Calculations on Au$_2$CsP in I4$_1$/amd with r²SCAN+rVV10 yield an energy of formation of -0.4 eV/atom.
With DFT-HSE06, we obtain for BiCdClO$_2$ in P2$_1$/m a calculated band gap of 4.2 eV.